DFT results

## chalcopyrite BeSnAs2 (I-42d), (114) surface
r2SCAN+rVV10 results
specific surface energy: 1.06 J m⁻²

## Pd21Ge8 (I41/a), (100) surface
DFT-r2SCAN results
specific surface energy: 1.44 J m⁻²

## ordered AgCd₀.₅Zn₁.₅GaS₄(110) surface (P-4)
r2SCAN+rVV10 results
specific surface energy: 0.63 J m⁻²

## B₃Ru₂(20-21) surface (P6₃/mmc)
DFT-r2SCAN results
specific surface energy: 2.82 J m⁻²

## Sr₂Zn₇(101) surface (Cmcm)
DFT-r2SCAN results
remark: perhaps lowered by a distortion
specific surface energy: 0.59 J m⁻²

## ordered PbHf₀.₅Zr₀.₅O₃(01-12) surface (R3)
DFT-r2SCAN results
specific surface energy: 1.10 J m⁻²

## Au₅Cu₄(301) surface (I4/mmm)
DFT-r2SCAN results
specific surface energy: 1.07 J m⁻²

## CaMnO₄Sn(021) surface (Pmc2₁)
r2SCAN+U results
remark: perhaps lowered by a distortion
specific surface energy: 1.37 J m⁻²